Computed values

Calculations on Si₂Cl₆ → Si(SiCl₃)Cl₂ + Cl (gas phase) with PBE0-D3(BJ)//ωB97X-D3(BJ) (remark: not checked against measurements) yield a bond dissociation energy D_0 of 4.49 eV.
With transition-state theory on ωB97M(2)//PBE0-D3(BJ), we obtain for the gas-phase reaction Si(NMe2)4 + HF → SiF(NMe2)3 + HNMe2 (remark: not checked against measurements; the barrier from the reactants' complex may be much higher) a common logarithm of the pseudo-unimolecular rate constant in s⁻¹ at 200 °C with the co-reactant at 100 Pa of -1.3, a common logarithm of the pseudo-unimolecular rate constant in s⁻¹ at 300 °C with the co-reactant at 100 Pa of -0.7 and a common logarithm of the pseudo-unimolecular rate constant in s⁻¹ at 400 °C with the co-reactant at 100 Pa of -0.2.
With r2SCAN ΔSCF on r2SCAN+rVV10 geometries, we obtain for an N atom (in C8H25HfN4; bonded to 2 C and Hf, and to Ti of the surface) of reacted Hf(NMe2)4 (turned into C8H25HfN4 (with H from the slab, on O and Ti)) on anatase TiO₂(001) hydroxylated to 4.7 terminal OH groups/nm² (coverage = 0.78/nm2) (remark: not checked against measurements; the real surface's full reconstruction is left out; other products may be lower) a N 1s core-level shift with respect to N bound to 2 C and Hf in gas-phase Hf(NMe2)4 of 0.20 eV, an initial-state N 1s CLS vs N bonded to 2 C and Hf in Hf(NMe2)4(g) of 1.69 eV and a final-state contribution to the N 1s binding energy shift relative to N bonded to 2 C and Hf in gas-phase Hf(NMe2)4 of -1.49 eV.
With RPBE, we obtain for interstitial O at the asymmetric 64° grain boundary (8 -9 1 12)/(3 2 -5 -18) in hcp Ru (site ranked 116 of 159 from the most stable by a learned potential, 0.8 solute atoms per nm²) (remark: not checked against measurements) a ΔE_seg (reference: solute at its most stable site in bulk Ru, negative = favourable) of -0.51 eV.
With r2SCAN ΔSCF, we obtain for a Ga atom (with a share of the trapped electrons; neighbours O at 1.85, 2.01 and 2.08 Å; nearest metal Zn at 2.57 Å; 1.59 Å from the defect) at an O vacancy holding one H (charge -1; as H on metal; the missing O was bonded to 1 In, 1 Ga and 1 Zn; nearest metals Zn at 1.5 Å, Ga at 1.6 Å, In at 2.4 Å, Ga at 3.1 Å and Zn at 3.3 Å) in a-InGaZnO (In:Ga:Zn = 1:3:2) (remark: not checked against measurements; a learned potential made the glass; the structure isn't a minimum in HSE06; metals trap two of the electrons, and in HSE06 such forms are almost never as stable as charge +1; without the cell's charged background, about 0.2 eV higher per unit of positive charge) a Ga 2p binding energy relative to the average for gallium in the defect-free film of -0.49 eV.
Calculations on the gas-phase reaction GaPh3 → GaPh2 + Ph with r2SCAN-D4//PBE0-D3(BJ) (remark: not checked against measurements) yield a bond dissociation enthalpy, ΔH_298 of 341.1 kJ mol⁻¹.
With ωB97M-V//r2SCAN+rVV10, we obtain for AlMe2(OiPr) adsorbed on hydroxylated monoclinic ZrO2(-111), with 4.5 bridging OH per nm² (not dissociated, surface concentration 0.75E14 cm-2) (remark: not checked against measurements; counts from the monomer, though the vapour can be largely dimers; a bond of the surface opens) an E_ads (negative for stable adsorption) of -3.22 eV.
Calculations on the reaction Mo(NH2)Br2* → Mo(NH)Br2* + H* on Mo/N-terminated β-Mo2N(001) with harmonic transition-state theory on RPBE//rev-vdW-DF2 yield a base-10 logarithm of the forward reaction rate constant in s⁻¹ at 200 °C of 1.8, a base-10 logarithm of the forward reaction rate constant in s⁻¹ at 300 °C of 3.9, a base-10 logarithm of the forward reaction rate constant in s⁻¹ at 400 °C of 5.3 and a log10 of the backward rate constant in site⁻¹ s⁻¹ at 300 °C and unit coverages of 2.5.
With r2SCAN + Boltzmann transport with a constant relaxation time, we obtain for CaRu2As2 (I4/mmm) (r2SCAN structure) (remark: this method missed its lab check on Hall coefficients for a constant mean free path) an ordinary Hall coefficient for B ∥ a and ω_cτ ≪ 1 at 295 K (R_H < 0 for electrons) of 3.96 ×10⁻¹⁰ m³/C, a low-field ordinary Hall coeff. (295 K, B ∥ c, n-type negative) of -1.93 ×10⁻¹⁰ m³/C and an ordinary ⟨R_H⟩ (295 K, B → 0, orientation average) of 2.00 ×10⁻¹⁰ m³/C.
Calculations on Al on In's site next to C on O's site in bixbyite In2O3 (Ia-3) (in its lowest form at each charge) with HSE (remark: an unsure charge correction; not checked against measurements) yield a charge-state +4 relaxation volume, Fermi level pinned to the valence band edge of 15.3 Å³ and a relaxation volume at charge +4, Fermi level at the bottom of the conduction band of 39.1 Å³.
With r2SCAN+rVV10, we obtain for atomic Cl adsorbed on bare rutile SnO₂(110) (adsorbate loading of 0.78 per nm²) a Bader charge on the adsorbate (net, positive for electron loss) of -0.35 e, a vacuum level shift upon adsorption of 0.02 eV and an absolute Hirshfeld spin moment of the adsorbate of 0.37 Bohr magnetons.
With ωB97M-V/SMD//B3LYP-D4 with no outer waters, we obtain for the aqueous conversion of [Cu(C2H4NO2)(OH)(H2O)2] (square pyramidal, doublet, ligand bound by 1 amine N and 1 carboxyl O) to [Cu(C2H4NO2)(OH)(H2O)] (square planar, doublet, ligand bound by 1 amine N and 1 carboxyl O) (balanced by liquid water; ligand, in any protonation state: glycinate) (remark: not checked against measurements) a standard-state Gibbs free energy change (25 °C) of -0.2 kJ mol⁻¹.
With r2SCAN + T-matrix and Boltzmann transport, we obtain for As on O's site in MgO (Fm-3m) (charge +1, 2 unpaired electrons, no free-carrier scattering) (remark: this method missed its lab check on dopants that give free carriers; the defect's scattering is probably a little low; leaves out scattering by the defect's spin or reorientation) a κ_lat(300 K) at a defect concentration of 1×10¹⁷ cm⁻³ of 53.7 W/m·K, a κ_L at 300 K with 1 × 10¹⁸ defects/cm³ of 53.3 W/m·K, a lattice thermal conductivity (LTC) with 1 × 10^19 defects/cm^3 at T = 300 K of 49.5 W/m·K, a lattice thermal conductivity at 300 K for a defect concentration of 1 × 10²⁰ cm⁻³ of 33.6 W/m·K and a phonon heat conductivity for 1 × 10²¹ defects per cubic centimeter at 300 K of 13.6 W/m·K.
With HSE06 on r2SCAN geometries, we obtain for an O atom (bonded to 3 Ga; 2.74 Å from the defect) at an O vacancy holding one H (charge -1; as H on metal; the missing O was bonded to 1 In and 2 Ga; nearest metals Ga at 1.6 Å, Ga at 2.2 Å, In at 2.5 Å, Ga at 2.7 Å and Ga at 3.5 Å) in a-InGaZnO (In:Ga:Zn = 2:3:1) (remark: such values missed their lab check; a learned potential made the glass; it may ionize in a larger cell; metals trap two of the electrons, and in HSE06 such forms are almost never as stable as charge +1) a C_Q(¹⁷O) of 5.22 MHz.
Calculations on a surface O atom (bonded to 2 Ga, and to Hf of the adsorbate; 0.1 Å above the adsorbate-free surface's top heavy atom) beside the adsorbed product of the step HfCl4 → HfCl3* + Cl* on bare (010) face of beta-Ga₂O₃ (coverage = 0.73/nm2) with r2SCAN ΔSCF on r2SCAN+rVV10 geometries (remark: its lab check passed, but had no case like this; the surface is metastable, as it has a lower form; the product may have lower forms) yield an E_B(O 1s) (adsorbate-free surface E_vac = 0, calibrated to one experimental line) of 537.24 eV, a XPS chemical shift of O 1s from the substrate component of 0.90 eV, an initial-state contribution to the substrate-referenced oxygen 1s binding-energy shift of 1.11 eV and a final-state relaxation term in BE(O 1s) − BE(substrate O 1s) of -0.21 eV.
With r2SCAN+rVV10, we obtain for Ru adatom on free-standing 1L 1H-WSe₂ with one top-face Se atom exchanged for O (adsorption site on approach from below) (remark: this method missed its lab check) a signed height from the midplane of the layer, positive above of -2.79 Å.
With PBEsol on HSE06 geometries, we obtain for an interstitial H atom complexed with an interstitial Fe atom in Si (charge 0, spin 3/2, about Cs symmetry, nucleus: Si with 4 Si at 2.36 to 2.39 Å, 2.94 Å from the atom with the most spin) a spin-up minus spin-down electron count in the atom's Voronoi cell of 0.004 electrons.
With r2SCAN+rVV10, we obtain for the etch step (*Si)SiCl3 + Cl(g) → *Si• + SiCl4(g) (Cl• breaking the last Si-Si back bond; once the site has reacted with 2 Cl2) on 2×1-reconstructed Si₀.₅Ge₀.₅(100) surface, one Cl per dimer atom (in-plane supercell area: 1.22 nm2) (remark: includes the strain of a crowded layer; one random arrangement of the alloy; without the halogen atom's spin-orbit coupling) a ZPE correction to E_TS (referenced to separated reactants) of 0.00 eV and a zero-point correction to the adsorption energy before reaction of 0.01 eV.
Calculations on S at the O position in hafnon (HfSiO₄) with r²SCAN yield a d_NN(S–Si) at q = -2 of 2.34 Å and a Δr(S) from the lattice site, q = -2 of 0.25 Å.
With ωB97X-D3(BJ), we obtain for gaseous SiCl(SH)⁺ (doublet, cation of: chloro(sulfanyl)silicon) a zero-point energy of 0.324 eV.
Calculations on the initial uptake of tricarbonyl(trimethylenemethane)ruthenium after the inhibitor 3-hexyne (100 Pa; a layer with a one-molecule gap in each cell wherever it stays) on bare Ru(0001) versus AlN(0001), with NH2 on three in four of the top Al atoms and NH3 on the rest (precursor at 10 Pa) with transition-state theory on optB88-vdW//r2SCAN+rVV10 (no better than guessing on published processes) (remark: r2SCAN+rVV10 missed its lab check on sticking probabilities; first steps on ideal surfaces, not a film's selectivity; this approach missed its lab check on selectivity; uptake on AlN may be too low; uptake on Ru(0001) is rough) yield a log10 of the uptake selectivity for Ru(0001) over AlN (ratio of rates) at 150 °C of 1.8, a log10 of the uptake selectivity for Ru(0001) over AlN (ratio of rates) at 250 °C of 1.1 and a log10 of the uptake selectivity for Ru(0001) over AlN (ratio of rates) at 350 °C of 0.7.
Calculations on Co at the Al position in α-AlF₃ with HSE (remark: this method missed its lab check on levels) yield a luminescence band width at 300 K for capture of an electron by the defect with charge 0 of 0.86 eV.
With GGA-PBEsol, we obtain for P at the Al position in AlN (charge state q = 0) an on-site IFC of P (softest axis) of 17.5 eV/Å², a middle eigenvalue of the on-site force-constant matrix of P of 17.5 eV/Å² and a P self-force constant along the stiffest principal axis of 23.8 eV/Å².
With transition-state theory on rev-vdW-DF2//r2SCAN+rVV10, we obtain for the reaction [C6H4N3]* + Mo(CO)6 → [C6H4N3]Mo(CO)5* + CO at a full inhibitor layer of benzotriazole (bound by benzotriazole + OH* → C6H4N3* + H2O; 3.6 per nm²), less one molecule per cell, on amorphous Al2O3 with 7.2 OH per nm² (1.11 nm² cell, gas at 10 Pa) (remark: not checked against measurements; an unconfirmed saddle; one patch of a glass that a learned potential made; the slab has a lower form; with estimated vibrations) a lg(r_net / s⁻¹) per site, competing pathways excluded, T = 150 °C of -11.5, a lg(r_net / s⁻¹) per site, competing pathways excluded, T = 250 °C of -9.3 and a lg(r_net / s⁻¹) per site, competing pathways excluded, T = 350 °C of -7.8.